Computed values

[PBE+D3(BJ)] GaP, neutral phosphorus monovacancy, 32-atom cell, Ga-rich (remark: doubtful: it includes the strain energy of another functional's geometry): formation energy = 2.8 eV